Calculated properties

Calculations on the Si-N acid hydrolysis step in wet etching of H-rich nitride or polysilazane by aqueous H3O⁺ (cluster model SiH2(NH2)-NHSiH3) (with 3 extra explicit water molecules and 1 M etchant, via an associative route) with DLPNO-CCSD(T)/CBS//B3LYP-D4 plus ωB97M-V/SMD solvation (remark: this method missed its lab check; in ωB97M-V/SMD it lies below a neighboring minimum, so is no barrier from that side) yield a Gibbs energy of the second transition state relative to the separated reactants (H transfer, 25 °C) of -7.1 kJ/mol. Calculations on single Pt atom on unsupported 1H-phase MoSe2 monolayer with one substitutional O at an upper-face Se site (where the adatom comes to rest from above, 2D periodic sheet model with 81 atoms) with HSE06+rVV10 on r2SCAN+rVV10 geometries yield a highest filled level relative to the vacuum (on the atom's side) of -5.66 eV and a lowest empty level relative to the vacuum (on the atom's side) of -3.85 eV. Calculations on aqueous [La(C2H4O7P2)(H2O)5]⁻ (distorted dodecahedral, singlet, ligand bound by 3 phosphoryl O, protonated at alcohol O; ligand, in any protonation state: 1-hydroxyethane-1,1-diphosphonate) with B3LYP-D4/C-PCM with no outer waters yield a shortest bond length from La to the ligand's phosphoryl O of 2.479 Å, a longest bond length from La to the ligand's phosphoryl O of 2.617 Å, a shortest bond length from La to water of 2.634 Å and a longest bond length from La to water of 2.701 Å. With r2SCAN, we obtain for an In atom (bonded to 5 O; 2.72 Å from the defect) at interstitial H (charge +1; as a hydroxyl; nearest metals Zn at 2.5 Å, In at 2.6 Å, In at 2.7 Å, In at 3.1 Å and Ga at 3.2 Å) in amorphous In-Ga-Zn oxide (In:Ga:Zn = 5:1:6) (remark: such values missed their lab check, which had only other elements; a learned potential made the glass) a quadrupole coupling C_Q of ¹¹⁵In of -196 MHz and a field-gradient asymmetry η of 0.45.